amorphous InGaZnO4 generated with a cooling rate of 270 K/ps, Zn atom (bonded to 3 O and 1 H; to 4 O without the defect; 1.66 Å from the defect) at an O vacancy holding one H (charge -1; as H on metal; the missing O was bonded to 1 In and 3 Zn; nearest metals In at 1.6 Å, In at 1.8 Å, Zn at 2.0 Å, Zn at 3.6 Å and In at 3.9 Å) by HSE06 on r²SCAN geometries (remark: such values missed their lab check; a learned potential made the glass; metals trap two of the electrons, and in HSE06 such forms are almost never as stable as charge +1; includes a lasting rearrangement of the glass) => ⁶⁷Zn quadrupole coupling C_Q (eQV_zz/h) 21.4 MHz